DFT results

formula, space group, theory, result
Pt9Y2Ge, #123, DFT (r2SCAN), "ε″ (interband, 3 eV) 19; ε″ (interband, 5 eV) 9.3"
TlFe13Pr6, #140, DFT (r2SCAN), net magnetic moment excluding 4f moments 29.86 μB per formula unit; magnetisation excluding the 4f contribution 0.88 T; P(EF) in % without 4f magnetic moments -51